Calculated properties

compound; symmetry; method; remark; result
Na8Tl7Ni8GeF48(001) slab; C2, monoclinic; r2SCAN meta-GGA; may be polar; surface energy per unit area 0.29 J/m^2
layered double perovskite La2CuSnO6; -; r2SCAN meta-GGA; -; calculated minimum direct energy gap 0.96 eV